DFT results

1. YGaO$_{3}$ (P6$_{3}$/mmc): r2SCAN formation energy -3.0 eV per atom
2. BaNi3Au2 (P6/mmm): r2SCAN formation energy -0.1 eV per atom
3. Rb$_{2}$PbGeO$_{4}$ (Pmmn): r2SCAN formation energy -1.7 eV per atom
4. CuNi$_{5}$Br$_{12}$ (C2/m): r²SCAN+U+rVV10 formation energy -0.6 eV per atom
5. BaZnAsO (P-3m1): r2SCAN formation energy -1.5 eV per atom
6. LaRhCuSn$_{2}$ (P4/nmm): r2SCAN formation energy -0.6 eV per atom
7. CsLiThF$_{6}$ (P312): r2SCAN formation energy -3.8 eV per atom
8. Sc5IrPd4 (P4/mmm): r2SCAN formation energy -1.0 eV per atom
9. Ca3EuN2I2 (#156): r2SCAN formation energy -1.4 eV per atom
10. FeRh2Pd (R-3m): r2SCAN formation energy 0.0 eV per atom
11. TbPdGa (Pnma): r2SCAN formation energy -1.0 eV per atom
12. La$_{2}$Cu$_{3}$Zn$_{4}$Ga (P$\bar{4}$m2): r2SCAN formation energy -0.3 eV per atom
13. RaGa$_{2}$O$_{4}$ (P6$_{3}$22): r2SCAN formation energy -2.4 eV per atom
14. AgNiCoF6 (C2/c): r²SCAN+U formation energy -2.0 eV per atom
15. Ag$_{3}$Zn$_{2}$F$_{8}$ (C2/m): r2SCAN formation energy -1.8 eV per atom
16. Ba$_{2}$SrRuO$_{6}$ (I4/m): r2SCAN formation energy -2.3 eV per atom